{"formula": "wurtzite gallium nitride", "case": "chromium incorporated on the gallium sublattice (CrGa), μ_tot(q = +1) = 2 μB, μ_tot(q = 0) = 3 μB", "xc": "HISS", "offset ΔQ of the potential energy curve minima for charge states +1 and 0 [amu^½ Å]": 1.33, "largest shift in atomic position between the relaxed +1 and 0 charge states [angstrom]": 0.15}
{"formula": "oxygen vacancy near the a-HfO₂/a-In₃GaZn₂O₈ interface", "case": "d = 5.5 Å from interface 2 into a-HfO₂, local coordination 3 × Hf", "xc": "DFT-HSE06", "remark": "one site in one model; one charge is only metastable; not converged with the cell's size; a lower structure may be missing; this method missed its lab check; includes rebonding", "total mass-weighted displacement, +2/0 [amu^½ Å]": 19.3}
{"formula": "wurtzite aluminum nitride", "sg": "P6₃mc, #186", "case": "missing aluminum atom (VAl), μ_tot(q = -1) = 2 μB, μ_tot(q = -2) = 1 μB", "xc": "DD-r2SCAN", "offset ΔQ of the potential energy curve minima for charge states -1 and -2 [amu^½ Å]": 1.24, "largest shift in atomic position between the relaxed -1 and -2 charge states [angstrom]": 0.12}
{"formula": "wurtzite zinc oxide", "case": "silver incorporated on the zinc sublattice (AgZn), μ_tot(q = 0) = 1 μB, μ_tot(q = -1) = 0 μB", "xc": "DD-r2SCAN", "offset ΔQ of the potential energy curve minima for charge states 0 and -1 [amu^½ Å]": 1.87, "largest shift in atomic position between the relaxed 0 and -1 charge states [angstrom]": 0.18}
{"formula": "extra hydrogen atom in an interstitial position near the boundary between HfO₂/SiO₂ and the (001) face of Si₀.₇₅Ge₀.₂₅ strained to match silicon", "case": "in the Si₀.₇₅Ge₀.₂₅ layer, 0.5 Å from its lower (001) boundary with SiO₂ (interface 4), +1 state bonded to 1 Si, -1 state to 1 Si", "xc": "DFT-HSE06", "remark": "one site in one model; this method missed its lab check; includes rebonding", "total mass-weighted displacement, +1/-1 [amu^½ Å]": 11.5}
{"formula": "H interstitial near the amorphous Al₂O₃/amorphous InGaZn₄O₇ interface", "case": "depth of 1.2 Å in amorphous InGaZn₄O₇ from interface 1, 1 O neighbor(s) in charge state +1, 1 In neighbor(s) in charge state -1", "xc": "DFT-HSE06", "remark": "one site in one model; one charge is only metastable; its depth differs with its charge; this method missed its lab check; includes rebonding", "total mass-weighted displacement, +1/0 [amu^½ Å]": 5.7}
{"formula": "alpha-alumina", "case": "missing oxygen atom (VO), μ_tot(q = -1) = 1 μB, μ_tot(q = -2) = 0 μB", "xc": "DFT-HSE06", "remark": "one charge is never the lowest (negative U)", "offset ΔQ of the potential energy curve minima for charge states -1 and -2 [amu^½ Å]": 2.04, "largest shift in atomic position between the relaxed -1 and -2 charge states [angstrom]": 0.26}
{"formula": "H interstitial near the amorphous HfO₂/amorphous InGa₃Zn₂O₈ interface", "case": "host a-InGa₃Zn₂O₈, depth from interface 1: 1.4 Å, bonded neighbors: 1 O at q = +1, 1 In and 1 Zn at q = -1", "xc": "DFT-HSE06", "remark": "one site in one model; one charge is only metastable; this method missed its lab check; includes rebonding", "total mass-weighted displacement, +1/0 [amu^½ Å]": 8.3}
{"formula": "(Ga2Al)≡N• dangling bond near the Si₃N₄/polar Al₀.₂₅Ga₀.₇₅N interfaces", "case": "Si₃N₄/Al₀.₂₅Ga₀.₇₅N interface 2, nitrogen-polar (000-1) orientation of the Al₀.₂₅Ga₀.₇₅N, 1.0 Å into the Al₀.₂₅Ga₀.₇₅N", "xc": "DFT-HSE06", "remark": "one site in one model; a metastable level; the defect moves or rebonds away from this site; a nearby site is lower; a lower state of another sort isn't counted; this method failed its lab check on Si and SiC; includes rebonding", "total mass-weighted displacement, +1/0 [amu^½ Å]": 6.6}
{"formula": "monoclinic HfO2", "sg": "P21/c", "case": "interstitial B, net spin 1 μB at charge 0 and 0 μB at charge -1", "xc": "DD-r2SCAN", "remark": "one charge is never the lowest (negative U)", "offset ΔQ of the potential energy curve minima for charge states 0 and -1 [amu^½ Å]": 6.06, "largest shift in atomic position between the relaxed 0 and -1 charge states [angstrom]": 0.72}
{"formula": "zincblende Si₀.₅Ge₀.₅", "case": "vacancy–fluorine complex (v_Ge–Fᵢ), ordered compound, not a random alloy, M_tot(q = +1) = 0 μB, M_tot(q = 0) = 1 μB", "xc": "HISS", "remark": "the same atoms are lower as another defect; one charge is never the lowest (negative U)", "offset ΔQ of the potential energy curve minima for charge states +1 and 0 [amu^½ Å]": 2.69, "largest shift in atomic position between the relaxed +1 and 0 charge states [angstrom]": 0.23}
{"formula": "quartz (silica)", "sg": "P3₂21, #154", "case": "silicon self-interstitial (Siᵢ), overall spin moment 0 μB when the defect charge is +2, 1 μB when it is +1, metastable arrangement when it is +1", "xc": "DD-r2SCAN", "offset ΔQ of the potential energy curve minima for charge states +2 and +1 [amu^½ Å]": 9.01, "largest shift in atomic position between the relaxed +2 and +1 charge states [angstrom]": 0.89}
{"formula": "interstitial H near the interface of SiO2 on the polar faces of 4H-SiC", "case": "4.1 Å into the amorphous SiO2 from interface 2, the C face, (000-1), of 4H-SiC against SiO2, bonded to 1 O at charge +1, bonded to 1 Si at charge -1", "xc": "DFT-HSE06", "remark": "one site in one model; this method missed its lab check; includes rebonding", "total mass-weighted displacement, +1/-1 [amu^½ Å]": 7.5}
{"formula": "a Si dangling bond (backed by two N and one O) near the interface of Si2N2O on Si(001)", "case": "3.4 Å into the amorphous Si2N2O from interface 2", "xc": "DFT-HSE06", "remark": "one site in one model; one charge is only metastable; this method missed its lab check; includes rebonding", "total mass-weighted displacement, +1/0 [amu^½ Å]": 5.1}
{"formula": "4H-SiC", "sg": "P63mc", "case": "interstitial Pt, net spin 1 μB at charge +1 and 0 μB at charge 0", "xc": "HISS", "offset ΔQ of the potential energy curve minima for charge states +1 and 0 [amu^½ Å]": 2.36, "largest shift in atomic position between the relaxed +1 and 0 charge states [angstrom]": 0.20}
{"formula": "zircon-type hafnium silicate", "case": "interstitial hydrogen atom (Hᵢ), μ_tot(q = 0) = 1 μB, μ_tot(q = -1) = 0 μB", "xc": "DFT-r2SCAN", "remark": "one charge is never the lowest (negative U)", "offset ΔQ of the potential energy curve minima for charge states 0 and -1 [amu^½ Å]": 2.90, "largest shift in atomic position between the relaxed 0 and -1 charge states [angstrom]": 0.66}
{"formula": "monoclinic ZrO2", "sg": "P21/c", "case": "Co on Zr's site, net spin 4 μB at charge -1 and 3 μB at charge -2", "xc": "DD-r2SCAN", "offset ΔQ of the potential energy curve minima for charge states -1 and -2 [amu^½ Å]": 1.99, "largest shift in atomic position between the relaxed -1 and -2 charge states [angstrom]": 0.19}
{"formula": "diamond (carbon)", "case": "ruthenium substitutional (RuC), μ_tot(q = 0) = 0 μB, μ_tot(q = -1) = 1 μB", "xc": "DD-r2SCAN", "offset ΔQ of the potential energy curve minima for charge states 0 and -1 [amu^½ Å]": 1.56, "largest shift in atomic position between the relaxed 0 and -1 charge states [angstrom]": 0.15}
{"formula": "CuAu-I ordered In₀.₅Ga₀.₅As", "case": "missing indium atom (VIn), μ_tot(q = -1) = 2 μB, μ_tot(q = -2) = 1 μB", "xc": "DFT-HSE06", "offset ΔQ of the potential energy curve minima for charge states -1 and -2 [amu^½ Å]": 3.31, "largest shift in atomic position between the relaxed -1 and -2 charge states [angstrom]": 0.11}
{"formula": "interstitial hydrogen close to the interface between pseudomorphic Al₀.₅Ga₀.₅N and GaN(0001)", "case": "5.3 Å from interface 1 on the GaN side, Ga-polar GaN(0001)/Al₀.₅Ga₀.₅N, bound to 1 N in the +1 charge state and 3 Ga in the -1 state", "xc": "DFT-HSE06", "remark": "one site in one model; this method missed its lab check; includes rebonding", "total mass-weighted displacement, +1/-1 [amu^½ Å]": 7.7}
{"formula": "diamond-cubic germanium", "case": "interstitial titanium atom (Tiᵢ), μ_tot(q = +2) = 2 μB, μ_tot(q = +1) = 3 μB", "xc": "HISS", "offset ΔQ of the potential energy curve minima for charge states +2 and +1 [amu^½ Å]": 1.33, "largest shift in atomic position between the relaxed +2 and +1 charge states [angstrom]": 0.07}
{"formula": "IGZO", "sg": "P2/m, #10", "case": "iridium incorporated on the gallium sublattice (IrGa), cation-ordered structure, total magnetic moment 1 μB for q = +1 and 2 μB for q = 0", "xc": "HISS", "offset ΔQ of the potential energy curve minima for charge states +1 and 0 [amu^½ Å]": 2.29, "largest shift in atomic position between the relaxed +1 and 0 charge states [angstrom]": 0.24}
{"formula": "diamond cubic silicon", "sg": "Fd-3m, #227", "case": "tellurium–vacancy complex (TeSi–VSi), μ_tot(q = +1) = 1 μB, μ_tot(q = 0) = 2 μB", "xc": "DD-r2SCAN", "remark": "the spin is unsure", "offset ΔQ of the potential energy curve minima for charge states +1 and 0 [amu^½ Å]": 3.40, "largest shift in atomic position between the relaxed +1 and 0 charge states [angstrom]": 0.26}
{"formula": "β-gallium oxide", "case": "missing gallium atom (VGa), at the Ga site with 4 O neighbors (average distance 1.84 Å), spin moment 2 μB in the -1 charge state and 1 μB in the -2 charge state, with the -1 charge state in a metastable structure", "xc": "HISS", "remark": "one charge is never the lowest (negative U)", "offset ΔQ of the potential energy curve minima for charge states -1 and -2 [amu^½ Å]": 2.64, "largest shift in atomic position between the relaxed -1 and -2 charge states [angstrom]": 0.15}